Simulation summary

Task: estimate the RPBE result for Ta diffusion along the Σ13 (31-40)[0001] symmetric tilt grain boundary in hcp Ru (remark: the same calculation in r2SCAN missed its lab check).
Answer: energy of the substitutional Ta above the most stable state of Ta there 0.00 eV, energy of the pair of substitutional Ta and a vacancy on Ru sites above the most stable state of Ta there 1.38 eV and energy of the Ta interstitial or interstitialcy above the most stable state of Ta there 1.99 eV

Q: What does PBEsol ΔSCF on r2SCAN+rVV10 geometries give for a Zr atom (bonded to 4 N, and to Si of the surface) of intact adsorbed Zr(NMe2)4 on pristine (001) facet of C54-type TiSi2 (θ = 0.64 nm⁻²) (remark: not checked against measurements; the thin slab distorts; the surface is metastable, as it has a lower form; a bond of the surface opens; less sure for a transition metal in a compound)?
A: The core-level Zr 3d5/2 binding-energy shift (relative to Zr bonded to 4 N in gaseous Zr(NMe2)4, after adding the adsorbate-free surface's work function) is -0.80 eV.